DFT results

| formula | space group | case | functional | result |
|---|---|---|---|---|
| HfZrPd12In2 | I4/mmm | - | r²SCAN+SOC | density of states N(E) averaged over approximately EF ± 0.4 eV 0.371 states/eV per atom |
| KLaNb2O6 | I-42m | (1 0 0) slab, 11.3 Å thick film | DFT-r2SCAN | vacuum work function 2.80 eV |